DFT results

HSE06 run on V_O defect in the vicinity of the interface between a-Al2O3 and the (11-20) surface of ZnO, 5.5 Å into the ZnO from interface 1, at a site bonded to 4 Zn (remark: one site in one model; shallow levels aren't counted) finished: stable charge with the Fermi level at the VBM of ZnO = 2 e, stable charge with the Fermi level at the CBM of ZnO = 0.00 e